When [Mn(H₂O)₆]³⁺(aq) + NO₃⁻(aq) ⇌ [Mn(HNO₃)(OH)(H₂O)₄]²⁺(aq) + H₂O (ligand, in any protonation state: nitrate) is calculated with ωB97M-V/SMD//B3LYP-D4 with no outer waters (remark: this method missed its lab check; the method's mean absolute error on like measurements is 9.3 log units), the log₁₀ K_bind (25 °C) is 4.2 and the standard molar Gibbs energy of reaction at 25 °C is -24.2 kJ mol⁻¹.
When the binding of SO₄²⁻ to [Sc(SO₄)(H₂O)₅]⁺ in water to give [Sc(SO₄)₂(H₂O)₄]⁻ and H₂O (ligand, in any protonation state: sulfate) is calculated with r²SCAN-D4/SMD//B3LYP-D4 with 12 explicit outer waters (remark: the same calculation in ωB97M-V/SMD missed its lab check; the method's mean absolute error on like measurements is 2.9 log units), the log₁₀ K_bind (25 °C) is 3.8.
We ran ωB97M-V/C-PCM//B3LYP-D4 with no outer waters on the aqueous equilibrium [Y(C3H2O4)(H2O)5]⁺ + C3H2O4²⁻ ⇌ [Y(C3H2O4)2(H2O)5]⁻ (ligand, in any protonation state: malonate) (remark: the same calculation in ωB97M-V/SMD missed its lab check) and found that its log₁₀ K_bind (25 °C) is 19.2.
When the reaction [Ru(C₂H₄NO₂)(H₂O)₄]⁺ + C₂H₄NO₂⁻ ⇌ [Ru(C₂H₄NO₂)₂(H₂O)₂] + 2 H₂O in aqueous solution (ligand, in any protonation state: glycinate) is calculated with r²SCAN-D4/SMD//B3LYP-D4 with 12 explicit outer waters (remark: the same calculation in ωB97M-V/SMD missed its lab check; the method's mean absolute error on like measurements is 2.9 log units), the log₁₀ K_bind (25 °C) is 12.3.